DFT results

Crystal; Case; Functional; Remark; Transition level above valence band of 4H-SiC (+1/0) [eV]
substitutional Si on the C site near the interface of SiO2 on the polar faces of 4H-SiC, model 3; 5.8 Å into 4H-SiC from interface 2 (C face, (000-1), 4H-SiC/SiO2), site bonded to 4 Si; TASK; "one site in one model; the same calculation in HSE06 missed its lab check"; 0.12